First-principles data

r²SCAN run on Y2Si in C2/m finished: stiffness matrix element C46 = -6.7 GPa
r2SCAN+rVV10 run on As₂SiSr in I-42d, tetragonal finished: stiffness matrix element C11 = 124 GPa, stiffness matrix element C12 = 47.9 GPa, stiffness matrix element C13 = 33.3 GPa, stiffness matrix element C33 = 50.6 GPa, stiffness matrix element C44 = 22.9 GPa, stiffness matrix element C66 = 16.0 GPa
r2SCAN+rVV10 run on Na₂H₂P₂O₇·6H₂O in C2/c, monoclinic finished: stiffness matrix element C44 = 14.5 GPa, stiffness matrix element C55 = 15.0 GPa, stiffness matrix element C66 = 12.2 GPa, stiffness matrix element C15 = 4.3 GPa, stiffness matrix element C25 = 1.2 GPa, stiffness matrix element C35 = 0.4 GPa
r2SCAN+rVV10 run on BaGeS₃ in C2/m, monoclinic finished: stiffness matrix element C44 = 21.6 GPa, stiffness matrix element C55 = 23.7 GPa, stiffness matrix element C66 = 9.8 GPa, stiffness matrix element C15 = 6.9 GPa, stiffness matrix element C25 = -0.3 GPa, stiffness matrix element C35 = 6.9 GPa
r²SCAN run on Li3BP2O8 in P-1 finished: stiffness matrix element C24 = 5.3 GPa, stiffness matrix element C25 = 3.5 GPa, stiffness matrix element C26 = -18.3 GPa, stiffness matrix element C34 = 15.5 GPa, stiffness matrix element C35 = 39.2 GPa, stiffness matrix element C36 = -8.1 GPa
r²SCAN run on SrLa2PtO6 in P21/c finished: stiffness matrix element C46 = 7.1 GPa
r²SCAN run on AuLa₄Pd₃ in Pmm2, orthorhombic finished: stiffness matrix element C11 = 90.0 GPa, stiffness matrix element C12 = 54.8 GPa, stiffness matrix element C13 = 58.5 GPa, stiffness matrix element C22 = 90.4 GPa, stiffness matrix element C23 = 68.4 GPa, stiffness matrix element C33 = 86.3 GPa
r²SCAN run on ScSn₂YZn₂ in P6₃/mmc, hexagonal finished: stiffness matrix element C11 = 155 GPa, stiffness matrix element C12 = 50.6 GPa, stiffness matrix element C13 = 47.1 GPa, stiffness matrix element C33 = 77.7 GPa, stiffness matrix element C44 = 55.4 GPa
r2SCAN+rVV10 run on S₃TeTi₂ in Pm, monoclinic finished: stiffness matrix element C11 = 117 GPa, stiffness matrix element C12 = 31.0 GPa, stiffness matrix element C13 = 8.8 GPa, stiffness matrix element C22 = 101 GPa, stiffness matrix element C23 = 11.4 GPa, stiffness matrix element C33 = 32.9 GPa
r²SCAN run on Ag4In2Al in Cm finished: stiffness matrix element C44 = 20.3 GPa, stiffness matrix element C55 = 24.4 GPa, stiffness matrix element C66 = 7.5 GPa, stiffness matrix element C15 = -3.2 GPa, stiffness matrix element C25 = 4.1 GPa, stiffness matrix element C35 = 1.3 GPa
r²SCAN run on Ga₆Ti₅V in Immm, orthorhombic finished: stiffness matrix element C11 = 190 GPa, stiffness matrix element C12 = 83.2 GPa, stiffness matrix element C13 = 89.3 GPa, stiffness matrix element C22 = 197 GPa, stiffness matrix element C23 = 86.6 GPa, stiffness matrix element C33 = 196 GPa
r²SCAN run on Y2Pt3GaAl4 in P-4m2 finished: stiffness matrix element C11 = 136 GPa, stiffness matrix element C12 = 116 GPa, stiffness matrix element C13 = 114 GPa, stiffness matrix element C33 = 176 GPa, stiffness matrix element C44 = 36.3 GPa, stiffness matrix element C66 = 31.7 GPa
r²SCAN run on Fe2Pd8Te in C2/m finished: stiffness matrix element C44 = 58.6 GPa, stiffness matrix element C55 = 24.2 GPa, stiffness matrix element C66 = 55.8 GPa, stiffness matrix element C15 = -16.7 GPa, stiffness matrix element C25 = 2.4 GPa, stiffness matrix element C35 = 8.2 GPa
r²SCAN run on Al₃Ge₃INa₄O₁₂ in P-43n, cubic finished: stiffness matrix element C11 = 81.7 GPa, stiffness matrix element C12 = 45.9 GPa, stiffness matrix element C44 = 31.2 GPa
r²SCAN run on Ca6GaN5 in P63/mcm finished: stiffness matrix element C11 = 155 GPa, stiffness matrix element C12 = 56.7 GPa, stiffness matrix element C13 = 29.6 GPa, stiffness matrix element C33 = 166 GPa, stiffness matrix element C44 = 16.1 GPa
r²SCAN run on Sc5Au4Zn in P4/mmm finished: stiffness matrix element C11 = 146 GPa, stiffness matrix element C12 = 90.9 GPa, stiffness matrix element C13 = 87.5 GPa, stiffness matrix element C33 = 146 GPa, stiffness matrix element C44 = 57.9 GPa, stiffness matrix element C66 = 60.6 GPa
r²SCAN run on Fe₆GdSn₆ in Cmcm, orthorhombic finished: stiffness matrix element C44 = 62.8 GPa, stiffness matrix element C55 = 52.3 GPa, stiffness matrix element C66 = 51.9 GPa
r²SCAN run on OPSc₂ in R-3m, rhombohedral finished: stiffness matrix element C11 = 214 GPa, stiffness matrix element C12 = 88.9 GPa, stiffness matrix element C13 = 83.6 GPa, stiffness matrix element C33 = 230 GPa, stiffness matrix element C44 = 99.9 GPa, stiffness matrix element C14 = -10.0 GPa
r²SCAN run on N₈Sc₃Zr₅ in R-3m, rhombohedral finished: stiffness matrix element C11 = 470 GPa, stiffness matrix element C12 = 124 GPa, stiffness matrix element C13 = 138 GPa, stiffness matrix element C33 = 456 GPa, stiffness matrix element C44 = 183 GPa, stiffness matrix element C14 = -15.4 GPa
r2SCAN+rVV10 run on Ba₂Bi₄Mg₂Sc in C2/m, monoclinic finished: stiffness matrix element C11 = 66.1 GPa, stiffness matrix element C12 = 20.3 GPa, stiffness matrix element C13 = 23.2 GPa, stiffness matrix element C22 = 76.3 GPa, stiffness matrix element C23 = 36.3 GPa, stiffness matrix element C33 = 49.1 GPa
r²SCAN run on GaIn₄Sn₅ in Cmmm, orthorhombic finished: stiffness matrix element C11 = 51.2 GPa, stiffness matrix element C12 = 49.3 GPa, stiffness matrix element C13 = 44.9 GPa, stiffness matrix element C22 = 49.9 GPa, stiffness matrix element C23 = 44.5 GPa, stiffness matrix element C33 = 47.5 GPa
r²SCAN run on CaH₆KN₃ in P2₁/c, monoclinic finished: stiffness matrix element C46 = -2.4 GPa
r²SCAN run on Cu₄O₁₀Se₃ in P-1, triclinic finished: stiffness matrix element C44 = 14.9 GPa, stiffness matrix element C55 = 21.1 GPa, stiffness matrix element C66 = 17.8 GPa, stiffness matrix element C14 = -0.4 GPa, stiffness matrix element C15 = 0.1 GPa, stiffness matrix element C16 = -7.5 GPa
r2SCAN+rVV10 run on C24H23BrO3 in P1 finished: stiffness matrix element C45 = -2.5 GPa, stiffness matrix element C46 = -1.0 GPa, stiffness matrix element C56 = 0.7 GPa